DFT results

HSE06, on the structure from r2SCAN+U predicts that AlVO3 in R-3 has a high-frequency dielectric constant ε_∞ of 4.22.
HSE06 predicts that trigonal InSiS3 in P-31m has a theoretical minimum direct band gap of 2.93 eV and a theoretical E_g^SOC of 2.11 eV.